{"formula": "monoclinic Sn2WV", "sg": "P2/c", "xc": "r2SCAN", "average volume per atom [Å³/atom]": 23.1}
{"formula": "orthorhombic Al3MnGe", "sg": "Imm2", "xc": "r2SCAN", "average volume per atom [Å³/atom]": 16.4}
{"formula": "Li2ZnS2", "sg": "P-4m2", "case": "no spin", "xc": "r2SCAN", "average volume per atom [Å³/atom]": 16.9}
{"formula": "orthorhombic CuCsTe4", "sg": "P212121", "xc": "r2SCAN+rVV10", "average volume per atom [Å³/atom]": 34.9}
{"formula": "GaNbWS5", "sg": "P1", "xc": "r2SCAN+rVV10", "average volume per atom [Å³/atom]": 19.5}
{"formula": "Y2BiO5", "sg": "P1", "xc": "r2SCAN+rVV10", "average volume per atom [Å³/atom]": 14.3}
{"formula": "MgSnO", "sg": "P3m1", "xc": "r2SCAN+rVV10", "average volume per atom [Å³/atom]": 15.6}
{"formula": "tetragonal ZrNiZnO5", "sg": "P4/nmm", "xc": "r2SCAN+U", "average volume per atom [Å³/atom]": 13.6}
{"formula": "ScWP2", "sg": "P3", "xc": "r2SCAN+rVV10", "average volume per atom [Å³/atom]": 16.8}
{"formula": "orthorhombic TiCrZnSe3S", "sg": "Pmm2", "xc": "r2SCAN+rVV10", "average volume per atom [Å³/atom]": 20.2}
{"formula": "Fe13Co2Rh5", "sg": "I4/mmm", "xc": "r2SCAN", "average volume per atom [Å³/atom]": 12.5}
{"formula": "BaPdAl2O5", "sg": "P21/c", "xc": "r2SCAN", "average volume per atom [Å³/atom]": 15.5}
{"formula": "tetragonal Al2Be3Rh4Co2", "sg": "I4/mmm", "xc": "r2SCAN", "average volume per atom [Å³/atom]": 11.4}
{"formula": "TlGeSe3", "sg": "P1", "xc": "r2SCAN", "average volume per atom [Å³/atom]": 29.8}
{"formula": "orthorhombic RhGeAs", "sg": "Pmn21", "case": "spin-unpolarized", "xc": "r2SCAN", "average volume per atom [Å³/atom]": 16.9}
{"formula": "TcAg2Zn", "sg": "P-3m1", "xc": "r2SCAN", "average volume per atom [Å³/atom]": 15.6}
{"formula": "monoclinic CuLaBa3As4", "sg": "P2/c", "xc": "r2SCAN", "average volume per atom [Å³/atom]": 31.6}
{"formula": "triclinic Zn3GdO4", "sg": "P-1", "xc": "r2SCAN", "average volume per atom [Å³/atom]": 13.2}
{"formula": "hexagonal AlMnHf4B4", "sg": "P-6m2", "xc": "r2SCAN", "average volume per atom [Å³/atom]": 13.9}
{"formula": "CdBeSe2", "sg": "Pna21", "xc": "r2SCAN+rVV10", "average volume per atom [Å³/atom]": 21.9}
{"formula": "LiCu2NbS4", "sg": "I-4", "xc": "r2SCAN", "average volume per atom [Å³/atom]": 21.8}
{"formula": "monoclinic Ni2MgGeO5", "sg": "C2/m", "xc": "r2SCAN+U", "average volume per atom [Å³/atom]": 9.9}
{"formula": "monoclinic In2PtSe5", "sg": "C2/c", "xc": "r2SCAN+rVV10", "average volume per atom [Å³/atom]": 24.6}
{"formula": "triclinic C20H18O2N4", "sg": "P-1", "xc": "HSE06+D3", "average volume per atom [Å³/atom]": 9.8}